Computed values

## Bi4O7 (P-1)
DFT-r2SCAN results
magnetic moment per atom: 0.00 μB/atom